First-principles data

tetragonal CuF3K (I4/mcm, no. 140) | vdW-DF3-opt2 (remark: in its own antiferromagnetic order) | net moment: 0.00 μB per atom
CuHg(SeO3)2 (P21/c) | revPBE+D3 (remark: in its own antiferromagnetic order) | net moment: 0.00 μB per atom